First-principles data

* KLiMoO4 (space group I-4): DFT-HSE06 D_calc 2.545 g cm⁻³, average nearest-neighbor distance 1.936 Å, unit-cell parameter a 5.672 Å, c lattice constant 8.354 Å, mean Mo-site bond distance (CN = 4) 1.758 Å
* monoclinic CdAu₂GeSe₃Te (space group Cm): DFT-r2SCAN D_calc 7.199 g cm⁻³, average nearest-neighbor distance 2.492 Å, unit-cell parameter a 8.658 Å, lattice parameter b 8.445 Å, c lattice constant 7.304 Å, conventional unit cell angle β 125.4 °
* tetragonal GaSb (space group P4₂/mnm): DFT-r2SCAN D_calc 5.206 g cm⁻³, average nearest-neighbor distance 2.644 Å, unit-cell parameter a 7.499 Å, c lattice constant 4.344 Å, mean Ga-site bond distance (CN = 4) 2.664 Å; vs measured: GaSb (zincblende, F-43m): density 5610 kg/m³ (298 K)
* cubic WYF₆ (space group Fm-3m): DFT-r2SCAN D_calc 4.284 g cm⁻³, average nearest-neighbor distance 2.060 Å, unit-cell parameter a 8.432 Å, mean Y-site bond distance (CN = 6) 2.173 Å
* orthorhombic GaCd₂CuS₄ (space group Pmn2₁): DFT-r2SCAN D_calc 4.620 g cm⁻³, average nearest-neighbor distance 2.355 Å, unit-cell parameter a 7.829 Å, lattice parameter b 6.880 Å, c lattice constant 6.491 Å, mean S-site bond distance (CN = 4) 2.427 Å
* hexagonal NbTe (space group P6₃/mmc): DFT-r2SCAN D_calc 8.462 g cm⁻³, average nearest-neighbor distance 2.813 Å, unit-cell parameter a 3.682 Å, c lattice constant 7.373 Å, mean Te-site bond distance (CN = 6) 2.813 Å
* trigonal Mo₃Si₅C₈ (space group P3m1): DFT-PBEsol D_calc 4.854 g cm⁻³, average nearest-neighbor distance 1.912 Å, unit-cell parameter a 3.090 Å, c lattice constant 21.69 Å, mean Mo-site bond distance (CN = 4) 2.038 Å
* monoclinic MnLuOTe₂ (space group C2/m): DFT-PBEsol D_calc 8.171 g cm⁻³, average nearest-neighbor distance 2.406 Å, unit-cell parameter a 11.62 Å, lattice parameter b 3.788 Å, conventional unit cell angle β 95.06 °, mean Lu-site bond distance (CN = 3) 2.196 Å
* RuCo4NiIn2 (space group R-3m): DFT-r2SCAN D_calc 9.653 g cm⁻³, average nearest-neighbor distance 2.572 Å, unit-cell parameter a 4.238 Å, c lattice constant 20.74 Å, mean In-site bond distance (CN = 14) 2.766 Å
* Heusler Co₂MnGe, +3% biaxial strain in the (001) plane: DFT-PBEsol D_calc 8.792 g cm⁻³, average nearest-neighbor distance 2.471 Å, minimum first-shell distance around Ge 2.471 Å, distance from Ge to its farthest first-shell neighbor 2.471 Å, perpendicular strain ε_⊥ along the (001) normal -3.245 %
* Nb4SSe6Te (space group Cm): r²SCAN+D3(BJ) D_calc 6.157 g cm⁻³, average nearest-neighbor distance 2.573 Å, unit-cell parameter a 26.56 Å, lattice parameter b 3.471 Å, c lattice constant 6.018 Å, conventional unit cell angle β 102.3 °
* tetragonal Ga₄RhLaSi₂ (space group P4/mmm): DFT-r2SCAN D_calc 6.546 g cm⁻³, average nearest-neighbor distance 2.569 Å, unit-cell parameter a 4.342 Å, c lattice constant 7.763 Å, mean Ga-site bond distance (CN = 9) 2.797 Å
* TaNb3Co2Si4 (space group Cm): DFT-r2SCAN D_calc 8.200 g cm⁻³, average nearest-neighbor distance 2.400 Å, unit-cell parameter a 8.550 Å, lattice parameter b 5.016 Å, c lattice constant 7.178 Å, conventional unit cell angle β 114.8 °
* rhombohedral Zn₃Cd₂Se₃Te₂ (space group R3m): DFT-r2SCAN D_calc 5.517 g cm⁻³, average nearest-neighbor distance 2.570 Å, unit-cell parameter a 4.254 Å, c lattice constant 52.61 Å, mean Cd-site bond distance (CN = 4) 2.684 Å
* hexagonal Ga₅PdLa₃ (space group P-62m): DFT-r2SCAN D_calc 7.085 g cm⁻³, average nearest-neighbor distance 2.871 Å, unit-cell parameter a 7.253 Å, c lattice constant 4.484 Å, mean Pd-site bond distance (CN = 9) 2.858 Å
* tetragonal AgPt₆Sc (space group P4/mmm): DFT-r2SCAN D_calc 17.48 g cm⁻³, average nearest-neighbor distance 2.801 Å, unit-cell parameter a 3.965 Å, c lattice constant 7.995 Å, mean Ag-site bond distance (CN = 12) 2.822 Å
* MgO (space group R3m): DFT-r2SCAN D_calc 2.836 g cm⁻³, average nearest-neighbor distance 1.970 Å, unit-cell parameter a 3.252 Å, c lattice constant 23.19 Å, mean Mg-site bond distance (CN = 4) 1.973 Å; vs measured: MgO (periclase, Fm-3m): density 3.6 g/cm³ (298 K)
* TaFe2 (space group Fd-3m): DFT-r2SCAN D_calc 12.07 g cm⁻³, average nearest-neighbor distance 2.563 Å, unit-cell parameter a 6.854 Å, mean Fe-site bond distance (CN = 6) 2.423 Å
* InAl2Ga2Sb5 (space group Cc): DFT-HSE06 D_calc 5.041 g cm⁻³, average nearest-neighbor distance 2.677 Å, unit-cell parameter a 7.630 Å, lattice parameter b 22.03 Å, c lattice constant 7.629 Å, conventional unit cell angle β 109.5 °
* monoclinic Pt₅Yb (space group Cm): DFT-PBEsol (remark: doubtful) D_calc 19.08 g cm⁻³, average nearest-neighbor distance 2.688 Å
* orthorhombic Al₄Ni₂IrPt (space group Amm2): DFT-r2SCAN D_calc 9.879 g cm⁻³, average nearest-neighbor distance 2.530 Å, unit-cell parameter a 2.939 Å, lattice parameter b 5.890 Å, c lattice constant 11.90 Å, mean Ir-site bond distance (CN = 8) 2.582 Å
* monoclinic B₂Al₂P₃Sb (space group Cm): DFT-HSE06 D_calc 3.454 g cm⁻³, average nearest-neighbor distance 2.119 Å, unit-cell parameter a 12.07 Å, lattice parameter b 3.633 Å, c lattice constant 6.439 Å, conventional unit cell angle β 98.85 °
* LuCu3P2 (space group P-3m1): DFT-r2SCAN D_calc 8.198 g cm⁻³, average nearest-neighbor distance 2.434 Å, unit-cell parameter a 3.922 Å, c lattice constant 6.501 Å, mean Lu-site bond distance (CN = 14) 3.002 Å
* tetragonal CuAl₂ (space group I4₁/amd): DFT-r2SCAN D_calc 4.403 g cm⁻³, average nearest-neighbor distance 2.575 Å, unit-cell parameter a 2.785 Å, c lattice constant 22.86 Å, smallest separation between any copper atom and another atom 2.575 Å; vs measured: CuAl2 (C16, I4/mcm): density 4.357 g/cm³